Computed values

Crystal & Space group & Case & Method & Result \\
\hline
Sr2IrTaO6 & C2/m & - & r2SCAN + SOC & σ/τ (undoped, 900 K) 0.00053 ×10¹⁸ per Ω m s \\
AgGaP2S6 & C2, No. 5 & - & r2SCAN+rVV10 and r2SCAN & single-crystal elastic constant C44 6.8 GPa; single-crystal elastic constant C55 7.6 GPa; single-crystal elastic constant C66 36.0 GPa; single-crystal elastic constant C15 1.0 GPa; single-crystal elastic constant C25 -1.5 GPa; single-crystal elastic constant C35 -0.4 GPa \\
SrAlB3O7 & Cmme, No. 67 & for T = 300 K & DFT-r2SCAN & frequency ω at which the normalized cumulative κ_L of 100 nm grains reaches 50% 185 cm^-1; frequency ω at which the normalized cumulative κ_L of 100 nm grains reaches 90% 519 cm^-1 \\
AgAlSe2 & P-4m2, No. 115 & - & r2SCAN+rVV10 & average on-site force constant of Ag 53 N/m; average on-site force constant of Al 162 N/m; average on-site force constant of Se 137 N/m \\
K2Pb2Ge2O7 & P-3, No. 147 & CB electrons & r2SCAN + SOC & 900 K Seebeck coefficient when doped to 1e+18 carriers per cubic centimeter -657 uV/K; 900 K Seebeck coefficient when doped to 1e+19 carriers per cubic centimeter -459 uV/K; 900 K Seebeck coefficient when doped to 1e+20 carriers per cubic centimeter -267 uV/K; 900 K Seebeck coefficient when doped to 1e+21 carriers per cubic centimeter -113 uV/K \\
PrEr3S6 & P21/m, No. 11 & - & DFT-r2SCAN & static ε_r 15 \\
CaFeO2Cl & C2/m, No. 12 & - & r2SCAN+U and HSE06 & high-frequency dielectric constant 3.60; ionic dielectric constant ε_ion 5.91; n 1.90; n_max − n_min 0.175; below-bandgap Fresnel reflectance 0.096; electronic polarizability α_e 9.01 Å³ per formula unit \\
KV5Se8 & Cm, No. 8 & for T = 300 K & DFT-r2SCAN & median velocity of phonons carrying heat along the best-conducting direction 1.7 km/s; τ_median of heat carriers along the axis of largest κ 7.1 ps \\